DFT results

Task: estimate the r2SCAN result for a (100)-oriented monoclinic CaTi2WO8 surface (C2/m) (10.5 Å film).
Answer: CBM depth below vacuum 4.94 eV

Q: What does PBEsol give for monoclinic Sr2ScBiO6 (P21/c)?
A: The lowest Γ-point phonon frequency excluding acoustic modes (imaginary reported as negative) is 83.13 cm-1.

Q: What does PBEsol give for orthorhombic Cu2ZnSnSe2Te2 (Fmm2)?
A: The electronic DOS in a window of about ±0.4 eV centered on the Fermi energy is 0.171 states/eV per atom.

Q: What does SCAN give for monoclinic GeSiO4 (P21/c) (remark: doubtful: it includes the strain energy of another functional's geometry)?
A: The ΔHf is -2.39 eV atom⁻¹.